1. bare Cu(111), inhibitor layer of 2,2,6,6-tetramethyl-3,5-heptanedione (enol) (bound by Hthd → C11H19O2* + ½ H2), 1.48 nm² cell: rev-vdW-DF2//r²SCAN+rVV10 (remark: r2SCAN+rVV10 missed its lab check on layers' densities and losses) reaction energy per added molecule from 0 to 0.7 per nm² -0.41 eV, reaction energy per added molecule from 0.7 to 1.3 per nm² -0.35 eV, reaction energy per added molecule from 1.3 to 2 per nm² 0.82 eV
2. OH-terminated amorphous Al₂O₃ (7.2 OH nm⁻²), inhibitor layer of imidazole (bound by imidazole → imidazole*), surface cell area 1.11 nm²: optB88-vdW//r²SCAN+rVV10 (remark: r2SCAN+rVV10 missed its lab check on layers' densities and losses; one patch of a glass that a learned potential made; the slab has a lower form) reaction energy per added molecule from 0 to 0.9 per nm² -1.58 eV
3. OH-terminated amorphous HfO₂ (6.7 OH nm⁻²), inhibitor layer of ethanol (bound by EtOH + OH* → C2H5O* + H2O), surface cell area 1.19 nm²: rev-vdW-DF2//r²SCAN+rVV10 (remark: r2SCAN+rVV10 missed its lab check on layers' densities and losses; one patch of a glass that a learned potential made) reaction energy per added molecule from 5 to 5.9 per nm² 0.09 eV, reaction energy per added molecule from 5.9 to 6.7 per nm² 1.02 eV
4. bare (110) face of tungsten, inhibitor layer of butylamine (bound by BuNH2 → C4H10N* + ½ H2), surface cell area 1.48 nm²: RPBE//r²SCAN+rVV10 (remark: r2SCAN+rVV10 missed its lab check on layers' densities and losses; this form may be reached only by further steps) reaction energy per added molecule from 4 to 4.7 per nm² 0.22 eV, reaction energy per added molecule from 4.7 to 5.4 per nm² 0.40 eV, reaction energy per added molecule from 5.4 to 6.1 per nm² 1.66 eV, reaction energy per added molecule from 6.1 to 6.7 per nm² 4.08 eV
5. pristine (111) face of Cu₂O, ordered monolayer of the phosphonic acid C11H25O4P (R-PO(OH)2 → RPO3H* + H*, R = 11-hydroxyundecyl, H* on a surface anion): r²SCAN+rVV10 on rev-vdW-DF2 geometries (remark: not checked against measurements; a non-stoichiometric surface may be more stable; a small difference, which magnifies errors; at one density or more, not every molecule is bonded to the surface; at one density or more, protons moved, so the layer isn't quite the equation's product; at one density or more, includes a rearrangement of the surface) grafting energy per additional molecule between grafting densities of 3.23 and 4.84 nm⁻² (negative = favourable) -2.9 eV
6. OH-terminated amorphous SiO₂ (4.1 OH nm⁻²), inhibitor layer of pyridine (bound by pyridine → pyridine*), surface cell area 1.45 nm²: r²SCAN+rVV10 (remark: this method missed its lab check on layers' densities and losses; one patch of a glass that a learned potential made; the slab has a lower form; this layer may not form) reaction energy per added molecule from 0 to 0.7 per nm² -1.17 eV, reaction energy per added molecule from 0.7 to 1.4 per nm² -0.90 eV
7. Ru(0001) (clean surface), ordered monolayer of the alkyne C20H38 (R-C≡CH → RCC* + ½ H2, R = octadecyl): optB88-vdW on rev-vdW-DF2 geometries (remark: not checked against measurements; a small difference, which magnifies errors) grafting energy per additional molecule between grafting densities of 3.97 and 4.54 nm⁻² (negative = favourable) -3.4 eV, grafting energy per additional molecule between grafting densities of 4.54 and 5.29 nm⁻² (negative = favourable) -3.6 eV
8. pristine (100) face of TiN, ordered monolayer of the alkyne C6H10 (R-C≡CH → RCC* + ½ H2, R = butyl): BEEF-vdW on rev-vdW-DF2 geometries (remark: not checked against measurements; a small difference, which magnifies errors) grafting energy per additional molecule between grafting densities of 3.20 and 3.74 nm⁻² (negative = favourable) 0.6 eV, grafting energy per additional molecule between grafting densities of 3.74 and 4.48 nm⁻² (negative = favourable) -0.9 eV
9. bare Mo(110), inhibitor layer of butylamine (bound by BuNH2 → C4H10N* + ½ H2), 1.54 nm² cell: optB88-vdW//r²SCAN+rVV10 (remark: r2SCAN+rVV10 missed its lab check on layers' densities and losses) reaction energy per added molecule from 0 to 0.7 per nm² -1.71 eV, reaction energy per added molecule from 0.7 to 1.3 per nm² -1.66 eV, reaction energy per added molecule from 1.3 to 2 per nm² -1.66 eV, reaction energy per added molecule from 2 to 2.6 per nm² -1.69 eV, reaction energy per added molecule from 2.6 to 3.3 per nm² -1.65 eV, reaction energy per added molecule from 3.3 to 3.9 per nm² -1.95 eV
10. bare m-WO₃(001) surface, ordered monolayer of the phosphonic acid C11H25O3P (R-PO(OH)2 → RPO3H* + H*, R = undecyl, H* on a surface anion): rev-vdW-DF2 (remark: not checked against measurements; a small difference, which magnifies errors; at one density or more, protons moved, so the layer isn't quite the equation's product) grafting energy per additional molecule between grafting densities of 1.84 and 3.69 nm⁻² (negative = favourable) -2.7 eV
11. amorphous Si₃N₄ with 4.3×10¹⁴ cm⁻² NH₂ and 4.3×10¹⁴ cm⁻² NH, inhibitor layer of trimethoxy(phenyl)silane (bound by SiPh(OMe)3 + H* → SiC8H11O2* + CH4O), surface cell area 1.16 nm²: ωB97M-V//r²SCAN+rVV10 (remark: r2SCAN+rVV10 missed its lab check on layers' densities and losses; one patch of a glass that a learned potential made; the slab has a lower form; this layer may not form) reaction energy per added molecule from 0 to 0.9 per nm² -0.59 eV, reaction energy per added molecule from 0.9 to 1.7 per nm² -0.51 eV, reaction energy per added molecule from 1.7 to 2.6 per nm² 0.22 eV
12. H-terminated Si(111) (one H per surface Si atom), ordered monolayer of the alkene C10H20 (Si-H* + R-CH=CH2 → Si-CH2CH2R*, R = octyl): rev-vdW-DF2 (remark: not checked against measurements; a small difference, which magnifies errors) grafting energy per additional molecule between grafting densities of 3.13 and 3.91 nm⁻² (negative = favourable) -2.4 eV, grafting energy per additional molecule between grafting densities of 3.91 and 5.21 nm⁻² (negative = favourable) 0.1 eV